bare W(110), surface W atom (bonded to 10 W, and to O and Si of the adsorbate; 0.1 Å above the adsorbate-free surface's top heavy atom) beside intact adsorbed Si(OEt)4, coverage 0.88 per nm² | RPBE ΔSCF on r²SCAN+rVV10 geometries (remark: its lab check passed, but had no case like this; partly dissociated, with a bond stretched by over 18%; at best metastable, as a reacted form is lower) | W 4f7/2 core-level binding energy (CLBE, Fermi-level reference, aligned to one measured peak) 31.27 eV | W 4f7/2 binding energy shift relative to the substrate peak -0.13 eV